Calculated properties

According to LAK on r²SCAN geometries, an In atom (bonded to 5 O; 2.02 Å from the defect) at an O vacancy (charge +2; the missing O was bonded to 2 In and 1 Ga; nearest metals Ga at 2.0 Å, In at 2.0 Å, In at 2.5 Å, In at 3.4 Å and In at 3.4 Å) in a-In-Ga-O (cation ratio In:Ga = 2:1) (remark: such values missed their lab check, which had only other elements; a learned potential made the glass) has a ¹¹⁵In C_Q of -61 MHz.